When Pb2Ir2O5 (space group P4/mmm) is calculated with GGA-PBEsol, the lattice constant a is 5.547 Å, the lattice constant c is 4.013 Å, the density is 11.82 g/cm³ and the mean distance to the nearest neighbour is 2.144 Å.
We ran GGA-PBE on ScAgC2 (space group P4/nmm) (at 2 GPa) and found that its lattice constant a is 3.598 Å, its lattice constant c is 7.895 Å, its density is 5.745 g/cm³, its mean distance to the nearest neighbour is 1.804 Å, its shortest distance from Ag to its first shell of neighbours is 2.409 Å and its longest distance from Ag to its first shell of neighbours is 2.544 Å.
When Hf2SSe2Te (space group P3m1) (40% unlike-species pairs, P3m1 ordering) is calculated with PBE+D3(BJ), the lattice constant a is 3.709 Å, the lattice constant c is 12.36 Å, the density is 7.607 g/cm³ and the mean distance to the nearest neighbour is 2.655 Å.
We ran GGA-PBEsol on Nb2AsP (space group Imm2) and found that its lattice constant a is 3.355 Å, its lattice constant b is 3.403 Å, its lattice constant c is 11.45 Å, its density is 7.415 g/cm³, its mean distance to the nearest neighbour is 2.541 Å and its shortest distance from P to its first shell of neighbours is 2.515 Å.
We ran PBE+U on SrBi2Mn2O8 (space group R-3) and found that its lattice constant a is 5.080 Å and its lattice constant c is 31.02 Å.
We ran r²SCAN on double perovskite Rb2AgSbCl6 and found that its lattice constant a is 10.61 Å, its density is 3.410 g/cm³ and its mean distance to the nearest neighbour is 2.863 Å.
When PbSn3O4 (space group Cm) (at 1 GPa) is calculated with rev-vdW-DF2, the lattice constant a is 5.051 Å, the lattice constant b is 4.705 Å, the lattice constant c is 11.83 Å, the density is 7.410 g/cm³, the mean distance to the nearest neighbour is 2.167 Å and the shortest distance from Sn to its first shell of neighbours is 2.119 Å.
In the lab, CeO2 (Fm-3m) shows a = 5.4 Å (fluorite, powder, X-ray diffraction) and a density of 7.13 g/cm³ (cubic, polycrystal, 294 K). When ceria (CeO2) (space group Fm-3m) is calculated with GGA-PBEsol, the lattice constant a is 5.398 Å, the density is 7.269 g/cm³ and the mean distance to the nearest neighbour is 2.337 Å.